cubic K4CdGa12Sb6P4 (I-43m), temperature: 300, bands: hse06, doping: 19 | Boltzmann transport with scattering in proportion to the density of states (r2SCAN's bands fitted to HSE06's, with spin-orbit coupling) | S (n_e = 10¹⁹ cm⁻³, T = 300 K, τ⁻¹ ∝ DOS) -232 uV/K | p-type Seebeck coefficient S (10¹⁹ cm⁻³, 300 K, DOS-proportional scattering) 306 uV/K